RPBE ΔSCF on r²SCAN+rVV10 geometries gives a surface Ti atom (bonded to 5 N, and to N of the adsorbate; level with the adsorbate-free surface's top heavy atom; one of 2 alike) beside the adsorbed product of the step Zr(NMe2)4 → Zr(NMe2)3* + NMe2* on bare TiN(100) (coverage 0.86 per nm²) (remark: its lab check passed, but had no case like this; the program warned about the relaxation's electronic state; its calibration, in a metal, may not carry over; the product may have lower forms) a core-level Ti 2p3/2 binding energy (from the Fermi level, calibrated to one measured line) of 454.72 eV.
transition-state theory on PBEsol with r²SCAN+rVV10's prefactor predicts that a single Mg atom adsorbed at the B step edge (triangular microfacet) of Au(111) (remark: the same calculation in r2SCAN+rVV10 missed its lab check on barriers; the prefactor is assumed, and may be tenfold off) has a rate per path of descending the step by exchange (25 °C) of 1.7e+10 s⁻¹ and a rate per path of descending the step by exchange (100 °C) of 4.5e+10 s⁻¹.
LAK on r²SCAN geometries predicts that a Zn atom (bonded to 4 O; 2.94 Å from the defect) at interstitial H (charge -1; as H on metal; nearest metals Zn at 1.7 Å, Zn at 1.7 Å, Zn at 2.6 Å, Zn at 2.7 Å and Zn at 2.9 Å) in amorphous In-Zn oxide (In:Zn = 1:2) (remark: such values missed their lab check; a learned potential made the glass; usually not the lowest form at this charge; includes a lasting rearrangement of the glass) has a quadrupole coupling C_Q of ⁶⁷Zn of -18.7 MHz.
HSE06 + one-dimensional multiphonon theory gives a Be atom occupying a Si lattice site adjacent to a Cl atom occupying a C lattice site in 4H-SiC (h site of C, k site of Si, net magnetization 0 μB in the +1 charge state and 1 μB in the 0 charge state, +1 charge state in a metastable structure) (remark: depends on the cell's size; from an extrapolated curve; near or past the s-wave limit, so it only shows fast capture; such values missed their lab check badly, and real capture can be far faster) a direct multiphonon capture cross-section at 300 K (electron capture at charge +1) of 1.5e-13 cm², a direct multiphonon capture cross-section at 150 K (electron capture at charge +1) of 2.9e-13 cm², a direct multiphonon capture cross-section at 450 K (electron capture at charge +1) of 1.1e-13 cm², a direct multiphonon capture coefficient at 300 K (electron capture at charge +1) of 3e-06 cm³/s and an activation energy of the capture cross-section near 300 K (electron capture at charge +1) of -0.02 eV.
harmonic transition-state theory on optB88-vdW//rev-vdW-DF2 gives the elementary step CH3CH2OH* → CH3CHOH* + H* on CO-covered Ru(0001) with 9.8 preadsorbed CO per nm² (in-plane cell area 1.02 nm²) (remark: the same calculation in rev-vdW-DF2 missed its lab check on clean surfaces' barriers; the barrier may be too high, as the path starts above the reactants' lowest state; any barrier to entering the layer is left out) a log10 of the reaction probability per collision from the gas (300 °C, if the layer doesn't block it) of -7.0.
r²SCAN+rVV10//rev-vdW-DF2 predicts that solid Ga(C13H30N3S)(Me)2 (C13H30N3S has SMILES CC(C)(C)N=S(C)(=NC(C)(C)C)[N-]C(C)(C)C) (molecular crystal, SG P21/c, 8 f.u./primitive cell, hypothetical packing from the Al analog, disordered structure modeled as ordered) (remark: the same calculation in rev-vdW-DF2 missed its lab check on differences between like compounds) has a static sublimation energy (no vibrations) of 112.8 kJ/mol and a sublimation enthalpy at 298 K (estimated as the static energy minus 2RT) of 107.8 kJ/mol.
DFT-PBEsol predicts that the band of the O-H stretch of hydrogen-bonded OH bonded to Ga and In (one mode per cell) at the reacting site before the step O-H* + AlMe3 → O-AlMe2* + CH4 on amorphous InGaZnO4 with 6.9 OH per nm² (1.2 nm² cell) (remark: such values missed their lab check in r2SCAN+rVV10; one small patch, and a learned potential made the glass) has a harmonic wavenumber of 3112 cm-1.
HSE06 on r²SCAN geometries gives an In atom (bonded to 5 O at 2.06 to 2.18 Å) in amorphous In-Ga-Zn oxide (In:Ga:Zn = 3:1:1) (defect-free, quenched sample 6) (remark: such values missed their lab check, which had only other elements; a learned potential made the glass) a quadrupole coupling C_Q of ¹¹⁵In of 118 MHz.
r²SCAN-D4//ωB97X-D3(BJ) predicts that the insertion channel of the gas-phase SiH2 + IrH(PF3)4 reaction leading to Ir(SiH3)(PF3)4 (remark: the same calculation in ωB97M-V missed its lab check on transition metals' reaction enthalpies) has a reaction enthalpy at 298 K of -282.9 kJ/mol.
DFT-r2SCAN gives CoSi2 (Fm-3m) (C1 fluorite lattice, fully relaxed shear along [001] on the (110) plane) (remark: past the first instability in r2SCAN) a strain energy (at 14% shear strain) of 64.1 meV/atom.
LDA on r²SCAN+rVV10 geometries predicts that a ferroelectric o-phase (Pca21) ZrO2 (001) layer between two grounded Mo (110) contacts (8 cation planes thick, bcc Mo strained to fit the film, abrupt single-domain model, polarization counted from cubic fluorite, with 1/2 O removed and 1/2 F added for each outermost cation at its top interface, polarized away from the top interface) (remark: not checked against measurements) has an out-of-plane electric field in the film (negative if it opposes the polarization) of 0.1 MV/cm.
r²SCAN ΔSCF on r²SCAN+rVV10 geometries predicts that a Ti atom (bonded to 4 I, and to O of the surface) of intact adsorbed TiI4 on OH/H-terminated Si(100)-(2×1) (one of each per dimer, all OH on the same side of the dimer row) (adsorbed at an areal density of 0.85/nm²) (remark: its lab check passed, but had no case like this; the surface is metastable, as it has a lower form; its calibration, in a metal, may not carry over; less sure, as electrons probably drifted into a level that the hole pulls down; less sure for a transition metal in a compound) has a core-level Ti 2p3/2 binding energy (from the vacuum level of the adsorbate-free surface, calibrated to one measured line) of 460.91 eV.
DFT-r2SCAN predicts that a B atom occupying a Ga lattice site adjacent to a Be atom occupying a Ga lattice site in wurtzite GaN (P63mc) (charge 0, Cs symmetry, local vibrational mode: the 10th highest of 11, in a phonon gap) has a share of the mode's kinetic energy (on the defect's Be) of 0.25, a share of the mode's kinetic energy (on an N 1.60 Å from the defect's B) of 0.17, a share of the mode's kinetic energy (on the defect's B) of 0.14, a share of the mode's kinetic energy (on an N 1.66 Å from the defect's B) of 0.08, a share of the mode's kinetic energy (on an N 1.65 Å from the defect's B) of 0.08 and a share of the mode's kinetic energy (on an N 1.67 Å from the defect's B) of 0.05.
r²SCAN+rVV10 predicts that the reaction O-H* + O-Mg(OH)* → (O)2Mg* + H2O (condensation; following O-H* + MgCp2 → O-Mg(C5H5)* + CpH and then O-Mg(C5H5)* + H2O → O-Mg(OH)* + CpH; the grafted Mg is bonded to one O and two OH of the surface) on OH-covered a-SiO2 with 4.1 OH sites per nm² (in-plane supercell area of 1.45 nm²) (remark: one patch of a glass that a learned potential made; the starting surface has a lower form) has a calculated gap of the thin slab with its surface states (before the step) of 5.49 eV, a calculated gap of the thin slab with its surface states (at the transition state) of 5.89 eV and a calculated gap of the thin slab with its surface states (after the step, with any gaseous product gone) of 5.73 eV.
r²SCAN ΔSCF on r²SCAN+rVV10 geometries gives a C atom (bonded to 3 C) of intact adsorbed Pt(MeCp)Me3 on bare β-Si3N4(0001) (coverage 0.67 per nm²) (remark: not checked against measurements; the surface is metastable, as it has a lower form; partly dissociated, with a bond stretched by over 18%; at best metastable, as a reacted form is lower) a core-level C 1s binding-energy shift (relative to C bonded to 3 C and Pt in gaseous Pt(MeCp)Me3) of 0.08 eV, an initial-state part of the C 1s shift (relative to C bonded to 3 C and Pt in gaseous Pt(MeCp)Me3) of 1.01 eV and a final-state (screening) part of the C 1s shift (relative to C bonded to 3 C and Pt in gaseous Pt(MeCp)Me3) of -0.93 eV.
PBEsol at r²SCAN's lattice gives a La atom occupying a Hf lattice site adjacent to a P atom occupying a Si lattice site in hafnon (HfSiO4) (C1 geometry, q = -2) a mean distance from P to 3 O neighbours (for the defect's P) of 1.578 Å.
TASK on r²SCAN geometries gives heavily doped InSb (F-43m) with 3.12% substitution of Sb by Ge ([Ge] = 4.5×10²⁰ cm⁻³) (periodic doping, neutral charge state, lattice vectors held at pristine r2SCAN+rVV10 values, SOC off) (remark: not checked against measurements) a Fermi level below the valence band edge of 0.207 eV and a Fermi level below the conduction band edge of 0.596 eV.
DFT-r2SCAN gives Sb migration by the vacancy mechanism in Mo (Im-3m) (on Mo's site, paired with a vacancy of Mo) (remark: this method missed its lab check on differences between solutes) an activation energy of diffusion with equilibrium vacancies of 4.25 eV and an activation energy of diffusion at a fixed vacancy concentration of 1.14 eV.
harmonic transition-state theory on rev-vdW-DF2 predicts that loss of one H atom from adsorbed CCHCHCHC to the surface, forming CCHCHCC* and H*, on Si-terminated Mo5Si3(110) (remark: this method missed its lab check on barriers; the barrier may be too low, as DFT didn't follow the whole path; a much lower path may exist) has a log10 of the forward rate constant in s⁻¹ (200 °C) of -0.5, a log10 of the forward rate constant in s⁻¹ (300 °C) of 2.1, a log10 of the forward rate constant in s⁻¹ (400 °C) of 3.9 and a log10 of the backward rate constant in s⁻¹ (300 °C, per site at unit coverages) of 4.4.
LAK on r²SCAN geometries gives a Ga atom (bonded to 4 O; 3.52 Å from the defect) at an O vacancy (charge +2; the missing O was bonded to 1 In, 1 Ga and 2 Zn; nearest metals Ga at 2.5 Å, In at 2.6 Å, Zn at 2.6 Å, Zn at 3.4 Å and Ga at 3.5 Å) in amorphous In-Ga-Zn oxide (In:Ga:Zn = 1:2:1) (remark: such values missed their lab check; a learned potential made the glass) a quadrupole coupling C_Q of ⁷¹Ga of -21.7 MHz.
r²SCAN-D4//ωB97X-V predicts that gaseous Ru(HCOO)Cl3 has an energy of the singlet relative to the triplet of 19.6 kJ/mol and an energy of the quintet relative to the triplet of 0.7 kJ/mol.
RPBE//rev-vdW-DF2 predicts that an adlayer of Me-amd on Al/Cu-terminated η2-CuAl(001) (axes b < c < a) (1.48 nm² cell, Me-amd: N,N'-dimethylacetamidinate) (remark: not checked against measurements) has a mean formation energy per adsorbate (0.7 per nm², against CH4(g), NH3(g) and H2(g)) of 3.92 eV, a mean formation energy per adsorbate (1.4 per nm², against CH4(g), NH3(g) and H2(g)) of 4.11 eV, a mean formation energy per adsorbate (2.0 per nm², against CH4(g), NH3(g) and H2(g)) of 4.15 eV, a mean formation energy per adsorbate (2.7 per nm², against CH4(g), NH3(g) and H2(g)) of 4.29 eV and a mean formation energy per adsorbate (3.4 per nm², against CH4(g), NH3(g) and H2(g)) of 4.82 eV.
r²SCAN+rVV10 predicts that perovskite SrTiO3 with 6 Sr replaced by Nd and 6 Ti by Al in a supercell of 8 formula units (single SQS, relaxed to zero stress) (remark: not checked against measurements) has an energy relative to 0.25 perovskite SrTiO3 + 0.75 perovskite NdAlO3 of 73.1 meV per formula unit.
PBEsol on HSE06 geometries predicts that a Si atom occupying a Hf lattice site adjacent to an O monovacancy in HfO2 (Pca21) (charge +1, spin 1/2, on the O site with 4 Hf at a mean 2.18 Å, about C1 symmetry, nucleus: O with 4 Hf at 2.12 to 2.32 Å, 4.11 Å from the atom with the most spin) (remark: the electron may be partly the host's own; the sign means little, as η is near 1) has a quadrupole coupling eQVzz/h of ¹⁷O of -1.09 MHz.